Calculated properties

1. Tl2Sc2As2O in I4/mmm, on the lattice of K2Sc2As2O: r2SCAN+rVV10 near-Fermi-level density of states (DOS, window half-width ≈ 0.2 eV) 0.125 states/eV per atom
2. orthorhombic CoNi4Cu3 in Cmm2: PBEsol near-Fermi-level density of states (DOS, window half-width ≈ 0.2 eV) 1.167 states/eV per atom, degree of spin polarisation around EF -66.34 %, maximum site-projected spin moment 1.627 μB
3. Ti3Sn in Pm-3m, -2.4% biaxial strain in the (110) plane: WC near-Fermi-level density of states (DOS, window half-width ≈ 0.2 eV) 1.472 states/eV per atom
4. monoclinic TaW2Ti4Mo2 in C2/m: optB88-vdW near-Fermi-level density of states (DOS, window half-width ≈ 0.2 eV) 1.251 states/eV per atom
5. Rh3Ni2Cu in P3m1: LDA near-Fermi-level density of states (DOS, window half-width ≈ 0.2 eV) 1.624 states/eV per atom, degree of spin polarisation around EF -10.11 %, maximum site-projected spin moment 0.606 μB
6. Mn3Si in Fm-3m, +1% uniaxial strain along [111]: LDA near-Fermi-level density of states (DOS, window half-width ≈ 0.2 eV) 1.219 states/eV per atom, mean Fermi velocity ⟨vF⟩ 1.717 10⁵ m/s, degree of spin polarisation around EF 46.35 %, maximum site-projected spin moment 1.641 μB, strain energy per atom 1.122 meV/atom, uniaxial tensile stress (negative in compression) 3.503 GPa; vs experiment: unstrained Mn3Si (DO3, Fm-3m): ordered moment = 1.72 μB (for Mn, B site)
7. CaMgCo4 in F-43m, +1.5% uniaxial strain along [001]: N12 near-Fermi-level density of states (DOS, window half-width ≈ 0.2 eV) 1.371 states/eV per atom, degree of spin polarisation around EF -67.85 %, maximum site-projected spin moment 1.373 μB
8. tetragonal UCuP2 in I4/mmm, (001) in-plane biaxial strain of +3%: AM05 near-Fermi-level density of states (DOS, window half-width ≈ 0.2 eV) 1.489 states/eV per atom, degree of spin polarisation around EF 64.20 %, maximum site-projected spin moment 1.355 μB
9. Mg4ScSe5 in I4/mmm: MS0 near-Fermi-level density of states (DOS, window half-width ≈ 0.2 eV) 0.228 states/eV per atom
10. ε-Fe, [11-20]–[1-100] shear strain: +1.2%: HSE06 near-Fermi-level density of states (DOS, window half-width ≈ 0.2 eV) 0.815 states/eV per atom, mean Fermi velocity ⟨vF⟩ 5.180 10⁵ m/s, strain energy per atom 1.092 meV/atom, τ 2.924 GPa
11. hexagonal ZrMoS2Te2 in P-6m2: LDA near-Fermi-level density of states (DOS, window half-width ≈ 0.2 eV) 0.503 states/eV per atom
12. Nb2Ta3Mo4 in P-3m1: WC near-Fermi-level density of states (DOS, window half-width ≈ 0.2 eV) 0.732 states/eV per atom